Computed values

crystal  system  theory  isotropic hyperfine interaction with the oxygen-17 nucleus [MHz]  anisotropic part b of the ¹⁷O hyperfine interaction (A∥ = a_iso + 2b) [MHz]  e²qQ/h for ¹⁷O [MHz]  spin-up minus spin-down electron count in the atom's Voronoi cell [electrons]
α-Al2O3  germanium–calcium defect pair (Ge_Al–Ca_Al), charge +2, spin 1, about C1 symmetry, nucleus: O with 4 Al at 1.87 to 2.19 Å and 1 O at 2.14 Å, with the most spin  DD-PBE0 on HSE06 geometries  -31.3  -45.0  -9.58  0.549